| formula | space group | system | method | result |
|---|---|---|---|---|
| PbGe7 | Pmm2 | +4.5% shear strain between [100] and [010] | PBEsol | density of states within about 0.2 eV of the Fermi level 0.085 states/eV per atom; energy relative to the unstrained cell 4.015 meV/atom; shear stress 1.147 GPa |
| In2NP | P3m1 | on the lattice of In2NAs | PBEsol | density of states within about 0.2 eV of the Fermi level 0.149 states/eV per atom |
| WMoN2 | P63/mmc | -1.5% biaxial strain in the (0001) plane | vdW-DF-cx | density of states within about 0.2 eV of the Fermi level 0.329 states/eV per atom |
| Sn3SiGe4 | P3m1 | +1.5% biaxial strain in the (0001) plane, other dimensions held | PBE+D3+SOC | density of states within about 0.2 eV of the Fermi level 0.084 states/eV per atom |